Simulation summary

hexagonal GeSb4Te7, neutral V_{Sb} (site 1 of 2), relative to the pure elements, supercell of 36 atoms by rev-vdW-DF2 (remark: doubtful) => defect formation energy 1.73 eV
Hg2SeTe(11-20) surface in P3m1, trigonal, 6.6 Å slab by HSEsol => theoretical band gap 1.77 eV
VCl3 in R-3, sheet, 2 layers by revPBE => density of states within about 0.2 eV of the Fermi level 0.983 states/eV per atom, spin polarisation near the Fermi level 100 %, largest spin moment on one atom 1.822 μB
CHf4N3(11-20) surface in R-3m, rhombohedral, 6.4 Å slab by DFT (PBEsol) => work function 3.51 eV
Fe3Li4MoP4 in Amm2, orthorhombic, neutral V_{Li} (next to 4 Fe and 5 P), 24-site supercell by DFT (PBE) => density of states within about 0.4 eV of the Fermi level 0.537 states/eV per atom, spin polarisation near the Fermi level -32.08 %, net spin moment of the cell 6.33 μB, largest spin moment on one atom 1.457 μB
F3KRb2 in C2/c, monoclinic by PBE+D3(BJ) (remark: doubtful: it includes the strain energy of another functional's geometry) => energy of formation -2.77 eV/atom
tetrataenite (FeNi), (110) face, 8.9 Å slab by DFT (PBEsol) (remark: doubtful: the k-mesh, or the interpolation on it, may be too coarse) => density of states within about 0.2 eV of the Fermi level 0.868 states/eV per atom, spin polarisation near the Fermi level -68.66 %
S7Sn4Te in P3m1, trigonal by PBE+D3(BJ) => density of states within about 0.4 eV of the Fermi level 0.158 states/eV per atom
HfSSe, nanosheet by SCAN => ionization energy 6.13 eV
GaAlAsSb in R3m, O substituting for As, 1 in 7 by DFT (PBE) (remark: doubtful) => net spin moment of the cell 0.331 μB, largest spin moment on one atom 0.049 μB
H2Mg4O5 in P-3m1, trigonal, nanosheet, 2 layers thick by DFT-LDA => ionization energy 3.84 eV
GaCCl in P-3m1, neutral H interstitial, 24-atom cell, from the pure elements by DFT (PBE) (remark: doubtful: it includes the strain energy of another functional's geometry) => defect formation energy 0.47 eV
Hf(110) surface in Fm-3m, cubic, 4.7 Å slab by DFT (PBE) => work function 2.85 eV; vs observed: Hf (P63/mmc): work function = 3.53 eV (Richardson plot, bulk metal, thermionic emission)
MgLiBi in F-43m, (110) surface, 6.9 Å film by DFT (PBEsol) => mean distance to the nearest neighbour 2.746 Å, distance between the film's outermost nuclei 6.628 Å, shortest distance between two atoms 2.670 Å
AsCl2PSn2 in Pm, monoclinic, nanosheet, layer number N = 1 by PBEsol+D3(BJ) (remark: doubtful) => electron affinity 4.03 eV
FeNi3Pt4 in P-4m2, tetragonal, neutral V_{Fe}, 32-site supercell by DFT-LDA (remark: doubtful) => net spin moment of the cell 18.82 μB
TiTaAl4 in Amm2, (010) surface, 3.9 Å film by DFT (PBEsol) => mean distance to the nearest neighbour 2.734 Å, distance between the film's outermost nuclei 2.102 Å, shortest distance between two atoms 2.639 Å
wurtzite CdTe(10-10) surface, 8.1 Å slab by DFT (PBE) => surface energy 0.17 J/m2
BBiNNi in P4/nmm, tetragonal, nanosheet, 2 layers thick by PBE+D3(BJ) => work function 3.46 eV
Cu2O in Pn-3m, (111) surface, 9.8 Å film by DFT (PBEsol) => surface energy 0.91 J/m2
Li2NaO6Rh3 in C2/m, monoclinic by DFT (PBE) => bulk modulus 119 GPa
As3Ga5P2(100) surface in Imm2, orthorhombic, 5.9 Å slab by DFT (PBEsol) => ionization energy 5.16 eV
AlTa, film with its surfaces parallel to the (110) planes, approx. thickness: 12 Å, orientation: {100} (parent cubic basis) by DFT (PBEsol) => work function 4.23 eV
GeO4Th(001) surface in I41/a, tetragonal, 5.7 Å slab by HSE06 hybrid DFT => theoretical band gap 5.37 eV